Meep, on PBEsol gives Zr3ScN4 [No. 221] (gap: HSE06, wavelength: 365, period: 100, width: 30, height: 150) a wire-grid polarization extinction ratio (PER) at 365 nm of 5.1 dB and a WGP transmittance T at λ = 365 nm of 78 %. r2SCAN gives BaRh2Ga3 [Cmcm] a calculated density of 7.85 g/cm3, an E_hull (compound itself excluded from the hull) of -23 meV/atom, an E_coh of 4.28 eV/atom and a total DOS at the Fermi energy of 0.40 per eV per atom. r²SCAN+rVV10, from the Fermi surface gives MnLuSi [No. 62] an average plasma frequency of 2.10 eV. phonons alone in r²SCAN, at 300 K predicts that NbTi4C3N2 [No. 166] has a conduction-electron mean free path at 300 K calculated with r2SCAN plus any correction for spin-orbit interaction of 6.6 nm and a r2SCAN electron-phonon resistivity at 300 K, SOC-corrected where applicable of 19.05 micro-ohm cm. r2SCAN gives Ti3C2N [Immm] a spin polarization P of the electric current (P < 0 for minority spin) of 0.00 %, a lowest Drude plasma frequency in any crystal direction of 4.96 eV, a largest plasma energy ħω_p along any direction of 5.66 eV, a ρλ of 12.0 10⁻¹⁶ Ω m², a ρλ figure of merit along the optimum axis of 10.6 10⁻¹⁶ Ω m² and a ρλ along the worst axis of 13.1 10⁻¹⁶ Ω m². As measured, CdSiP2 (I-42d) has a band gap of 2.2 eV. evGW0 gives cadmium silicon phosphide chalcopyrite a calculated band gap of 2.2 eV. r2SCAN gives Ba4UN4 [C2] a calculated density of 6.15 g/cm3, an E_hull (compound itself excluded from the hull) of 93 meV/atom and an E_coh of 4.59 eV/atom. r2SCAN predicts that AgCd2AlS4 [I-4] has a total magnetic moment per atom of 0.0 μ_B/atom. r²SCAN+rVV10 gives Tm3S4 [No. 65] a formation energy of -2.4 eV/atom. r²SCAN0 predicts that Hf7Sr2O16 [No. 148] has a calculated smallest valence-to-conduction band separation at the same k-point of 7.54 eV, a calculated density of 9.02 g/cm3 and an E_hull (compound itself excluded from the hull) of 2 meV/atom. r2SCAN predicts that Ga3Ni4Sc2 [No. 166] has a V/N of 14 Å³ per atom. r²SCAN+rVV10 predicts that the HfAgRbSe3 (21-1) surface [No. 11] has a surface energy σ of 0.4 J m-2. r²SCAN+U predicts that Zn3In2Te6 [C2] has a shear modulus G of 19 GPa and an E of 48 GPa. r²SCAN with the gap of HSE06, with independent particles gives TaInO3 [No. 12] a largest principal static electronic refractive index n(0) of 2.35 and an E0 (Wemple-DiDomenico model) of 5.1 eV. r²SCAN+U+rVV10 predicts that triclinic copper metavanadate has a B0 of 97 GPa. r2SCAN predicts that palladium selenate [No. 15] has a lattice contribution to the thermal conductivity along a at 300 K (Boltzmann transport, r2SCAN functional) of 6.48 W m⁻¹ K⁻¹, a lattice thermal cond. κ_latt ∥ b (T = 300 K, r2SCAN, Boltzmann eq.) of 1.99 W m⁻¹ K⁻¹, a lattice thermal conductivity along the c axis at 300 K (BTE, r2SCAN) of 6.67 W m⁻¹ K⁻¹, a Λ at κ_cum/κL = 0.5 (r2SCAN phonon BTE, 300 K) of 23.7 nm, an average LTC at 300 K excluding isotope scattering, from r2SCAN Boltzmann transport calculations of 4.99 W m⁻¹ K⁻¹ and a r2SCAN BTE 4ph share of heat-carrying phonon scattering at T = 300 K of 32.7 %. r2SCAN gives the AuPd4B (001) surface [No. 12] a surface energy σ of 1.5 J m-2. Boltzmann equation in r²SCAN predicts that Hf2(CN2)N2 [P-3m1] has a proportion of the phonon thermal conductivity due to interband tunnelling at 300 K in r2SCAN of 5.78 %, a highest-to-lowest directional ratio of lattice thermal conductivity κl at 300 K obtained by solving the BTE with r2SCAN force constants of 1.18, a worst-direction phonon thermal conductivity kph at 300 K (Boltzmann transport, r2SCAN) of 3.21 W m⁻¹ K⁻¹, a r2SCAN average phonon linewidth-to-frequency ratio at 300 K of 3.7 % and a directionally averaged lattice thermal conductivity κL at 300 K from the r2SCAN phonon BTE of 3.59 W m⁻¹ K⁻¹. r2SCAN gives Sc5S7 [No. 12] a calculated density of 3.22 g/cm3, an E_hull (compound itself excluded from the hull) of 51 meV/atom, an E_coh of 5.56 eV/atom and a total DOS at the Fermi energy of 0.17 per eV per atom. r²SCAN+DMFT at 600 K with a fixed double counting predicts that CoMn2Ge [No. 44] has a relative change in ρ at one-tenth of the assumed scattering rate of 1 %, a S²σ (paramagnetic, DMFT, T = 600 K) of 0.0 μW/(cm K²) and a κel (DMFT, PM phase, T = 600 K) of 8.8 W m⁻¹ K⁻¹. DD-r²SCANH with spin-orbit coupling predicts that Sc2GeO5 [No. 15] has a calculated band gap of 7.3 eV. r2SCAN gives the Al3FeSi2 (110) surface [No. 60] (without spin polarization) a surface energy σ of 1.3 J m-2. r²SCAN+rVV10 gives Bi4Au4Rb [No. 137] a total magnetic moment per atom of 0.0 μ_B/atom. r2SCAN gives Ti5TaN6 [C2/m] a ρλ of 6.4 10⁻¹⁶ Ω m², a ρλ figure of merit along the optimum axis of 6.1 10⁻¹⁶ Ω m², a ρλ along the worst axis of 6.6 10⁻¹⁶ Ω m² and a spin polarization P of the electric current (P < 0 for minority spin) of 0.00 %. Boltzmann equation in r²SCAN, with Te's mass set to 32.1 gives Be3ZnTe4 [No. 160] (temperature: 300, mass of: Te, mass: 32.1) an average lattice thermal conductivity at 300 K (BTE, r2SCAN) with the atomic mass of one element changed of 22.74 W m⁻¹ K⁻¹, a largest principal value of the r2SCAN BTE lattice thermal conductivity tensor at 300 K with the mass of one element artificially altered of 28.65 W m⁻¹ K⁻¹, a lowest directional κL at 300 K (r2SCAN, phonon BTE, mass of one element altered) of 10.92 W m⁻¹ K⁻¹, a lattice thermal conductivity anisotropy κ_max/κ_min at 300 K with one element's mass changed (BTE, r2SCAN) of 2.62, a r2SCAN BTE isotope-pure κph at T = 300 K, averaged over directions, with one element assigned a different mass of 24.30 W m⁻¹ K⁻¹ and a mean phonon Γ/ω at 300 K (r2SCAN BTE, atomic mass of one species altered) of 0.61 %. r2SCAN predicts that the Sc4GeN3 (10-10) surface [No. 194] has a work function φ of 2.8 eV. r²SCAN+U with independent particles and r²SCAN+U's gap predicts that Fe2O4B [No. 14] has a polarization anisotropy of the absorption onset of 0.11 eV, an ε∞ (IPA) of 4.95, an α at λ = 589 nm of 8.27 per μm and a maximum theoretical power conversion efficiency (PCE) of a solar absorber layer 30 nm thick of 6.0 %. r2SCAN predicts that In2Zr6N [No. 225] has an intermediate-to-maximum principal plasma frequency ratio of 1, a solar absorptivity of a planar surface of 45 %, a daylight transmittance at a film thickness of 200 nm of 0.00 %, a plasmonic figure of merit −ε′/ε″ at 555 nm of 0.00, a spectral reflectance at 555 nm of 48 % and an absolute reflectance anisotropy between polarizations at 555 nm of 0 points. r²SCAN+U+rVV10 gives zinc-blende cobalt(II) oxide [No. 216] a total magnetic moment per atom of 0.0 μ_B/atom. r2SCAN gives CdZn3Te4 [P-43m] a me* of 0.12 m0. r²SCAN+rVV10 predicts that Ti8Nb [P6/mmm] has a V/N of 17 Å³ per atom. HSE06 predicts that NaLiGa2Si4O12 [C2] has a formation energy of -2.6 eV/atom.